{"formula": "alpha-Al2O3", "sg": "No. 167", "case": "Al-site Mn (MnAl), lowest formation energy configuration for each q", "xc": "DFT-r2SCAN", "remark": "not checked against measurements", "relaxation volume (charge state -1, electron reservoir at the VBM) [Å3]": 8.0, "relaxation volume (charge state -1, electron reservoir at the CBM) [Å3]": 0.0}
{"formula": "YRhSn", "sg": "No. 189", "case": "at the r2SCAN equilibrium geometry", "xc": "r2SCAN with spin–orbit coupling + Boltzmann transport with a constant mean free path", "remark": "the same calculation in r2SCAN missed its lab check; a component's sign depends on the scattering that is assumed; so anisotropic that a polycrystal's value can lie far from the mean", "ordinary Hall coefficient for B ∥ a and ω_cτ ≪ 1 at 295 K (R_H < 0 for electrons) [×10⁻¹⁰ m³/C]": -0.220, "normal Hall coefficient at 295 K in a weak magnetic field parallel to c (negative for n-type conduction) [×10⁻¹⁰ m³/C]": 11.5, "direction-averaged initial slope dρ_H/dB of the ordinary Hall resistivity at 295 K (negative if electron-like) [×10⁻¹⁰ m³/C]": 3.70}
{"formula": "Al-for-Mo substitution in amorphous Mo2C", "case": "site-averaged", "xc": "PBEsol on r2SCAN geometries", "remark": "not checked against measurements; a learned potential made the glass; sites were chosen for an easy hop of the host's atom", "solute–vacancy binding energy for an adjacent Mo vacancy (positive = attraction) [eV]": 0.25, "energy barrier for hopping into an adjacent Mo vacancy [eV]": 0.32, "vacancy-mechanism activation energy referenced to Mo self-diffusion, ΔE_m − E_b with E_b positive for attraction [eV]": -0.98}
{"formula": "F at the Rh(111)‖3C-SiC(111) coincidence interface, SiC being Si-terminated", "case": "one solute atom per 0.75 nm², with SiC strained 0.7% and 0.7% to fit a 4:3 surface-cell match at 30° rotation", "xc": "DFT-PBEsol", "remark": "the same calculation in r2SCAN missed its lab check; an idealized interface, with no sites tried inside the SiC; the conductor would break within itself first", "change in ideal work of separation per segregant atom, Rice-Wang thermodynamic model, segregant on the Rh fracture surface (negative if embrittling) [eV]": -1.83}
{"formula": "reaction WO2Cl2(g) + 5 SiH3CH3(g) → WSi2(s) + SiCl2(g) + 2 SiO(g) + 15/2 H2(g) + 5 CH3(g)", "xc": "ωB97M(2) with measured sublimation enthalpies and rev-vdW-DF2's formation energy of the solid", "remark": "the same calculation in ωB97M-V missed its lab check", "ΔH_298K for the reaction [eV]": 12.60}
{"formula": "amorphous InGaZnO4 (cooled at 270 K/ps)", "case": "O atom (bonded to 1 Ga and 3 Zn at 1.89 to 2.10 Å), defect-free, quenched sample 8", "xc": "DFT-r2SCAN", "remark": "such values missed their lab check; a learned potential made the glass", "¹⁷O quadrupole coupling C_Q (eQV_zz/h) [MHz]": -1.54, "η (EFG)": 0.48}
{"formula": "aqueous cleavage of the Si-O bond of Si(OH)2-O in the ring Si(OH)2O(Si(OH)2O)2 (a cluster model of strained SiO2) by OH⁻", "case": "3 additional explicit waters, etchant concentration 1 mol/L, associative mechanism, alternative to the lowest-energy path located", "xc": "r2SCAN-D4/SMD//B3LYP-D4", "remark": "this method missed its lab check", "Gibbs energy of activation at 25 °C taken as the largest increase from the reactants or any preceding minimum [kJ mol⁻¹]": 56.8}
{"formula": "Si", "case": "substitutional Al next to substitutional Zn (AlSi–ZnSi), charge 0, spin 1/2, about Cs symmetry, nucleus: Si with 4 Si at 2.36 to 2.37 Å, 3.82 Å from the atom with the most spin, mean of 2 alike", "xc": "DD-PBE0 on HSE06 geometries", "remark": "the cell is far too small for this state; the isotropic part lacks core polarization", "²⁹Si isotropic hyperfine coupling constant [MHz]": -3.92, "²⁹Si anisotropic hyperfine parameter b (with A∥ = a + 2b) [MHz]": -2.52}
{"formula": "PdSi", "sg": "No. 62", "case": "vacancies created by randomly removing Si atoms, defect-to-lattice-site ratio 6.2:100, corresponding to 12% of the silicon positions", "xc": "DFT-PBEsol", "remark": "a cell changed shape, which a film might not allow", "Fermi-level DOS per atom [states/(eV atom)]": 0.26}
{"formula": "AlO adsorbed on the Ru (0001) facet", "xc": "r2SCAN+rVV10//rev-vdW-DF2", "remark": "the same calculation in rev-vdW-DF2 missed its lab check", "energy of formation from Al(s), H2O(g) and H2(g) [eV]": -1.25}
{"formula": "freestanding (011)-oriented ZrO2 thin film 8 cation layers thick, cut from the ferroelectric orthorhombic Pca2_1 phase", "case": "polarization along c, H2O adsorbed on both sides, 5 per side per 38 Å² surface cell", "xc": "r2SCAN+rVV10", "remark": "not checked against measurements", "avg. O bond length (O CN = 3, positive polar face) [Å]": 2.09, "average q_Bader of O bound to 3 cations (P+ face) [e]": -1.31, "mean metal–OH distance for OH bonded to 1 metal atom at the positive polar face [Å]": 2.13, "average Bader charge of OH coordinated to 1 cation on the positively polarized surface [e]": -0.69, "mean length of the bonds from OH to its 2 coordinating metal ions at the positive polar termination [Å]": 2.18, "avg. Bader partial charge of OH (bound to 2 cations, positive polar surface) [e]": -0.71}
{"formula": "oxygen vacancy in amorphous indium–zinc oxide (In:Zn atomic ratio 1:2)", "case": "156-atom supercell, sample 3", "xc": "HISS", "remark": "a learned potential made the glass; not checked against measurements", "percolation barrier for migration, referenced to the deepest site, charge +2 [eV]": 1.51}
{"formula": "corundum-type Ga2O3", "case": "Ga-site Na (NaGa), direction-averaged, q = -2, n_def = 1e20 cm⁻³, carrier-phonon scattering not included", "xc": "r2SCAN + T-matrix and Boltzmann transport", "remark": "this method missed its lab check on dopants that give free carriers", "lattice thermal conductivity at 300 K with defect scattering from the mass difference only [W m-1 K-1]": 15.9}
{"formula": "CH2C(O)NC adsorbed on the Ni (111) facet", "xc": "optB88-vdW//rev-vdW-DF2", "remark": "the same calculation in rev-vdW-DF2 missed its lab check", "ΔE_form (ref. CH4(g), NH3(g), H2O(g), H2(g)) [eV]": 4.60}
{"formula": "TiN/o-Hf0.5Zr0.5O2/TiN stack in short circuit ((001)-oriented Pca2_1 film, Ti-terminated (111) electrodes)", "case": "8 cation planes thick, ordered alloy, rock-salt TiN strained to fit the film, abrupt single-domain model, polarization counted from cubic fluorite, with 1/2 O added for each outermost cation at its top interface, at the top electrode", "xc": "RPBE on r2SCAN+rVV10 geometries", "remark": "the same calculation in r2SCAN+rVV10 missed its lab check; includes any change in the interface's bonding", "electron barrier change ΔΦ_n upon polarization switching (away from the electrode minus toward it) [eV]": 0.21}
{"formula": "the gas-phase reaction HfCpEt3 → HfCpHEt2 + C2H4", "xc": "CCSD(T)//PBE0-D3(BJ)", "remark": "not checked against measurements", "molar enthalpy of reaction, Δ_rH_m, at 298 K [kJ mol⁻¹]": 111.1}
{"formula": "aqueous half-reaction [RuF(OH)4(H2O)]⁻ + e⁻ ⇌ [RuF(OH)4(H2O)]²⁻", "xc": "ωB97M-V/SMD//B3LYP-D4 with 12 explicit outer waters", "remark": "the method's mean absolute error on like measurements is 0.19 V; a structure keeps a stray imaginary mode", "E°_red (vs. SHE) [V]": 0.15}
{"formula": "amorphous SiO2 film surface with an areal OH density of 4.1/nm²", "case": "reaction Ru(tmm)(CO)3 → Ru(tmm)(CO)2* + CO (Ru(tmm)(CO)3 = tricarbonyl(trimethylenemethane)ruthenium) at a full inhibitor layer of pivalic acid (bound by tBuCOOH + OH* → C5H9O2* + H2O; 2.8 per nm²), less one molecule per cell,, cell footprint 1.45 nm²", "xc": "r2SCAN+rVV10", "remark": "not checked against measurements; one patch of a glass that a learned potential made; the slab has a lower form", "E_TS relative to the separated reactants [eV]": 1.18, "transition-state energy relative to the adsorbed state [eV]": 1.90, "E_TS(inhibited) − E_TS(uninhibited), each at its best site [eV]": 0.15, "energy of the adsorbed products relative to the separated reactants [eV]": 0.77, "reaction energy between isolated reactants and isolated products [eV]": 1.08}
{"formula": "otherwise H-saturated Si(001)(2×1)", "case": "reaction SiHCl(g) → SiHCl* (addition to dangling bonds; the Si atom bridges the two sites) at the two atoms of one dimer (bare Ge and bare Ge), cell cross-section 2.36 nm² parallel to the surface", "xc": "transition-state theory on HSE06-D3(BJ)//r2SCAN+rVV10", "remark": "r2SCAN+rVV10 missed its lab check on barriers; a barrierless path may exist", "log10 k (s⁻¹) for barrier crossing from the adsorbed state, 400 °C": 11.4, "log10 k (s⁻¹) for barrier crossing from the adsorbed state, 600 °C": 11.7, "log10 k (s⁻¹) for barrier crossing from the adsorbed state, 800 °C": 11.9, "log10 k (s⁻¹) for barrier crossing from the adsorbed state, 1000 °C": 12.0}
{"formula": "gaseous SbH2(NEtMe)", "case": "name: (ethylmethylamido)dihydridoantimony", "xc": "B2GP-PLYP-D3(BJ)//ωB97X-D3(BJ)", "remark": "not checked against measurements; the ion is at best metastable", "adiabatic ionization energy [eV]": 7.48, "electron affinity E(optimized neutral) − E(optimized anion) [eV]": -0.29, "E(neutral) − E(anion) at the anion's equilibrium geometry [eV]": 0.91}
{"formula": "bare AlN (10-10) substrate", "case": "O atom (bonded to C) of intact adsorbed CO, adsorbed at an areal density of 1.08/nm²", "xc": "PBEsol ΔSCF on r2SCAN+rVV10 geometries", "remark": "not checked against measurements; less sure, as electrons probably drifted into a level that the hole pulls down", "O 1s XPS chemical shift referenced to the O atom bonded to C in the free CO molecule [eV]": -3.53}
{"formula": "CoSi2", "case": "densely packed, square-faceted A step on the (111) facet, fluorite structure, unreconstructed, terrace ending in a whole Si-Co-Si layer, one layer high, from the vicinal (223) surface with terraces 15.2 Å wide, second lowest-energy edge termination in PBEsol at midway chemical potentials, whose least coordinated atom is Si with 5 neighbours, stoichiometric, mean over the Co atoms with 7 neighbours within 2.76 Å", "xc": "DFT-PBEsol", "atomic shift from the bulk-truncated position perpendicular to the vicinal plane (positive toward the vacuum) [Å]": 0.00, "mean bond strain with respect to the bulk crystal [%]": -0.6, "ε_d − E_F (occupied states only) [eV]": -2.20}
{"formula": "Al5Mo", "sg": "R-3c", "case": "antisite disorder, long-range order parameter -0.01, where 1 is ordered and 0 random, atoms at rest, averaged over directions", "xc": "LDA + Kubo-Greenwood on PBEsol geometries", "remark": "not checked against measurements; a cell changed shape, which a film might not allow", "ρ_res [micro-ohm cm]": 120}
{"formula": "fcc Rh [111]-tilt asymmetric GB (-5 9 -4)/(-18 7 11) (56.4°)", "xc": "DFT-PBEsol", "remark": "not checked against measurements; may depend on the cell's size", "grain boundary energy (γ_gb) [J/m^2]": 1.43}